Calculated properties

Compound; Space group; observed; Functional; Remark; Energy of formation [eV per atom]
1T-ZrSe2; P-3m1; -; DFT (PBE); -; -1.36
rhombohedral LaAlO3; R-3c; formation enthalpy = -1801.6 kJ/mol (perovskite, 298 K); revTPSS; -; -3.41
1T-nickel ditelluride; P3̄m1; formation enthalpy = -21 kcal/mol (298 K); revPBE+D3; D3 may have made this false; -0.28
Cs2 In2 O16 Te6; P1̄; -; rVV10; -; -1.40
B4 Cr3; Immm; formation enthalpy = -281.2 kJ/mol (orthorhombic, 298 K); DFT-LDA; -; -0.52
half-Heusler niobium iron antimonide; -; -; r2SCAN0; -; 0.02
trilithium nitride (Li₃N); P6/mmm; formation enthalpy = -164.56 kJ/mol (298 K); r2SCAN+D4; -; -0.47
C1 Ge1 V2; P6₃/mmc; -; r2SCAN+D3; -; -0.55
Ag2 K1 S3 Sb1; P1̄; -; BEEF-vdW; -; -0.48
EuBiW2O9; Pnma; -; RPBE; -; -2.05
caesium nitrate-II; -; formation enthalpy = -506 kJ/mol (298 K); DFT (PBE); -; -1.01
rutile ferrous fluoride; -; formation enthalpy = -2.458 eV/atom (298 K); PBE+D3; D3 may have made this false; -1.93